First-principles data

1. Ba2Ge2Se5 in Pnma: r2SCAN+rVV10, harmonic r2SCAN+vdW rms vibrational amplitude of Ge per Cartesian direction at 298 K 0.121 angstrom